Calculations on N_O in bixbyite diindium trioxide (Ia-3, No. 206) (net spin 1 μB at charge +2 and 0 μB at charge +1) with DD-r²SCAN (remark: one charge is never the lowest (negative U); the host also self-traps holes; such values missed their lab check) yield a PL band width W(0 K) for hole capture by the +1 state of 0.50 eV. Calculations on SiHCl3 adsorbed on Si-terminated TaSi2(10-12) precovered with 7.9 Cl per nm² (1.53 nm² cell) with rev-vdW-DF2 (remark: the surface itself rearranges; the layer rearranges into a lower form than its reference; may include a further rebuilding of the surface) yield a maximum Cl–Si bond distance in the adsorbate of 2.05 Å and a d_Si–H of the adsorbed species of 1.48 Å. With harmonic transition-state theory on optB88-vdW//rev-vdW-DF2, we obtain for I loss from SiH2I2* to give SiH2I* and I* on the Si-terminated (111) facet of NiSi2 already carrying 8.7 Cl adatoms per nm² (1.15 nm² cell) (remark: the same calculation in rev-vdW-DF2 missed its lab check on clean surfaces' barriers; the surface itself rearranges; the barrier may be too high, as the path starts above the reactants' lowest state; the layer rearranges into a higher form than its reference, and a lower one may exist) a base-10 logarithm of the forward reaction rate constant in s⁻¹ at 200 °C of -15.0, a base-10 logarithm of the forward reaction rate constant in s⁻¹ at 300 °C of -10.4 and a base-10 logarithm of the forward reaction rate constant in s⁻¹ at 400 °C of -7.1. Calculations on the removal of one surface atom as AlF3(g) on AlN(0001) with 75% of the surface Al atoms terminated by OH and 25% by H2O, after adsorption of 4.0 HF/nm² (1.00 nm² cell) with HSE06//r²SCAN+rVV10 (remark: not checked against measurements; a rebuilt layer, which a real surface needn't reach; an upper bound; the polar slab has an unscreened field; the starting surface has a lower form) yield an E_removal (easiest site found, any ligands from the surface) of 5.64 eV. Calculations on C on B's site next to interstitial H in BN (F-43m) (charge +1, spin 1/2, about C3v symmetry, nucleus: B with 4 N at 1.53 to 1.57 Å, 2.3 Å from the atom with the most spin, mean of 3 alike) with HSE06 (remark: in a test radical the isotropic part was over 25% off the all-electron value) yield a ¹¹B Fermi contact term A_iso of 18.7 MHz and a ¹¹B anisotropic hyperfine constant b (A∥ = a + 2b) of 2.23 MHz. With LAK on r²SCAN geometries, we obtain for an O atom (bonded to 2 In and 1 Ga; 3.49 Å from the defect) at interstitial H (charge +1; as a hydroxyl; nearest metals Ga at 2.5 Å, Ga at 2.6 Å, Ga at 2.8 Å, Ga at 2.9 Å and In at 3.1 Å) in amorphous ternary oxide containing indium and gallium in a mole ratio of 1 to 2 (remark: such values missed their lab check; a learned potential made the glass; includes a lasting rearrangement of the glass) a C_Q(¹⁷O) of 5.86 MHz. With HSE06-D3(BJ)//r²SCAN+rVV10, we obtain for the etch step (*Si)2(*SiF)SiF + CF3(g) → (*Si)(*SiF)SiF(CF3) + *Si• (CF3• breaking the Si-Si back bond) on (2×1)-reconstructed Si(100) surface with each dimer atom capped by a single F (1.18 nm² cell) (remark: its k-points omit Γ, so the gap may be too wide) a calculated initial thin-slab band gap including surface states of 1.88 eV, a position of the slab's highest filled level prior to reaction, with the vacuum level set to zero of -7.13 eV, a slab conduction band minimum (CBM) including surface states, relative to vacuum, before reaction of -5.25 eV, a calculated Eg of the thin slab at the TS, surface states included of 1.50 eV and a calculated E_gap (thin slab, incl. surface states, products adsorbed) of 0.86 eV. With r²SCAN+rVV10, we obtain for V_O near the a-SiO2/1L-MoS2 interface (3.2 Å into the amorphous SiO2 from interface 2, at a site bonded to 2 Si, Fermi level at the VBM of monolayer MoS2, against O2 molecules) (remark: one site in one model; not converged with the cell's size; not checked against measurements) a formation energy, charge state +2 of 7.50 eV. With r2SCAN, we obtain for Ni_Al in rhombohedral perovskite lanthanum aluminium oxide (in its lowest form at each charge) (remark: rough, as the host's stress is far from linear; not checked against measurements) a ∂(ε(0/-1) − E_VBM)/∂P of 29 meV/GPa and a ∂(E_CBM − ε(0/-1))/∂P of -35 meV/GPa. With PBEsol ΔSCF on r²SCAN+rVV10 geometries, we obtain for a surface Al atom (bonded to 5 O, and to O of the adsorbate; 0.2 Å below the adsorbate-free surface's top heavy atom; Al-O 1.80 to 2.09 Å, Al-adsorbate O 1.85 Å) beside reacted acetylacetone (enol) (split into C5H7O2 (on Al) and H (on O)) on Al2O3(1-102) (α phase, clean surface) (coverage 0.82 per nm²) (remark: its calibration, in a metal, may not carry over; other products may be lower) an Al 2p3/2 core-level binding energy (CLBE, from the surface's pre-adsorption vacuum level, aligned to one measured peak) of 78.88 eV. With HSE06 on r²SCAN geometries, we obtain for cubic SrTiO3 (Pm-3m) with Cl on 4.17% of the O sites (2.1×10²¹ cm⁻³) (periodic array of neutral dopants, at the undoped r2SCAN lattice, no spin-orbit coupling) (remark: not checked against measurements; forms that distort the whole host were lower) a dopant-induced shift of the lowest CBM sublevel of -0.094 eV, a lowest-sublevel spectral weight of the split conduction band minimum (CBM) of 53 %, a ΔEC on doping, 2nd-lowest sublevel of the split edge of 0.110 eV, a spectral weight of the second-lowest level formed by splitting of the conduction band edge Ec of 33 %, an energy shift due to doping of the third-lowest-lying level of the split conduction band bottom of 0.203 eV and a w3 of the split conduction band minimum of 11 %. Calculations on an O atom (neighbours Ga at 1.82 Å (which has 4 O), Zn at 1.99 Å (4 O), In at 2.10 Å (5 O); 2.57 Å from the defect) at an O vacancy (charge +2; the missing O was bonded to 2 In and 1 Ga; nearest metals In at 1.4 Å, In at 2.5 Å, Zn at 2.9 Å, Ga at 3.0 Å and Zn at 3.3 Å) in amorphous oxide with a metal composition of In:Ga:Zn = 5:1:3 (1 eV broadening, energy scale calibrated to ZnO's measured peak) with r²SCAN with a full core hole (remark: not checked against measurements; a learned potential made the glass; includes a lasting rearrangement of the glass) yield a maximum cross-section σ_max of the 1st of 4 O K-edge absorption peaks of 1.01 Mb, an O K-edge absorption cross section at the 2nd of 4 peaks of 0.82 Mb, an O K-edge NEXAFS cross section at the 3rd of 4 maxima of 0.55 Mb and an O K-edge absorption cross section at the 4th of 4 peaks of 0.48 Mb. With RPBE//rev-vdW-DF2, we obtain for *AlH(CH3)2 → *Al(CH3)2 + *H on Ni2Al3(10-11) (Al-terminated) an activation barrier relative to the adsorbed reactant of 0.67 eV and a transition-state energy relative to the gas-phase reactant of -0.66 eV. With PBE0-D3(BJ)/SMD//B3LYP-D4, we obtain for the aqueous cleavage of the Si-O bond of Si-OH at a corner of the cube Si8O12, whose other corners bear H (a cluster model of SiO2) by HF (3 further explicit waters, etchant at 1 mol/L, associative path) (remark: this method missed its lab check; the change with temperature is unreliable) a log10 of the Eyring rate constant per bond (s⁻¹) at 80 °C and 1 M etchant of 1.9. Calculations on Mn_Hf in hafnon (hafnium(IV) silicate) (charge -1, spin 2, about C2v symmetry, nucleus: Si with 4 O at 1.61 to 1.63 Å, 2.85 Å from the atom with the most spin) with r²SCAN on HSE06 geometries yield a local spin population from Voronoi analysis of 0.001 electrons. Calculations on Li_i in cubic ruthenium monosilicide (RuSi) (Pm-3m, No. 221) with optB86b-vdW on r²SCAN geometries (remark: not checked against measurements; it pushes an atom of Si off its site) yield a dissolution energy of Li, referenced to bulk Li of 4.80 eV.